Computed values

Task: estimate the r2SCAN meta-GGA result for Ge2O7Pb2Zn in P-42_1m (at 6 GPa).
Answer: volume 14.3 Å³ per atom

Task: estimate the r2SCAN meta-GGA result for Br4Cl2CsLiTe in C2.
Answer: volume 36.9 Å³ per atom

Q: What does GGA-PBEsol give for In3Al3As4P2 in Cm?
A: The volume is 24.4 Å³ per atom.

Task: estimate the PET-MAD-S 1.6 (machine-learned potential) result for PbSn2Te4Zn in P4mm.
Answer: volume 31.3 Å³ per atom